| formula | space group | functional | result |
|---|---|---|---|
| TiNb2Ga2 | P4/mbm | r2SCAN meta-GGA | states at the Fermi level per eV per atom of its element (Ti 3d) 1.14; states at the Fermi level per eV per atom of its element (Nb 4d) 1.01; states at the Fermi level per eV per atom of its element (Ga 4s) 0.006; states at the Fermi level per eV per atom of its element (Ga 4p) 0.10 |
| Pd3PtAl3Si | R3 | r2SCAN meta-GGA | states at the Fermi level per eV per atom of its element (Pd 4d) 0.14; states at the Fermi level per eV per atom of its element (Pt 5d) 0.17; states at the Fermi level per eV per atom of its element (Al 3p) 0.20; states at the Fermi level per eV per atom of its element (Si 3p) 0.22 |